Simulation summary

Formula & Symmetry & Method & Static k value \\
\hline
rhombohedral CrIn$_3$Mg$_2$S$_8$ & R-3m, rhombohedral & r2SCAN, with HSE06's ε∞ & 10.8 \\
MgHgSe2 & Pmn21 & HSEsol & 11.1 \\
CuNiV4O12 & C2 & r2SCAN+U, with HSE06's ε∞ & 9.2 \\
Zn2SiS4 & I-42m & r2SCANh & 7.8 \\